| Crystal | System | Functional | Remark | Overall reaction energy, products separated [eV] | Reaction energy ΔE before by-product desorption, products adsorbed [eV] | E_des (product) [eV] |
|---|---|---|---|---|---|---|
| amorphous SiO2 with 4.1 OH per nm² | reaction O-H* + O-SnBr3* → (O)2SnBr2* + HBr (later ligand exchange; following O-H* + SnBr4 → O-SnBr3* + HBr; the grafted Sn is bonded to one O of the surface), 1.45 nm² cell | RPBE//r2SCAN+rVV10 | not checked against measurements; one patch of a glass that a learned potential made | 1.00 | 1.10 | -0.10 |